| Compound | Space group | Case | Theory | Remark | Electron affinity [eV] |
|---|---|---|---|---|---|
| NaSnP | P6_3mc, #186 | (11-20) surface, thickness t = 5.9 Å | GGA-PBEsol | - | 2.93 |
| ordered Hf0.5Zr0.5S3 | Pm, #6 | atomically thin sheet, number of layers: 1 | PBE+D3(BJ) | doubtful | 4.93 |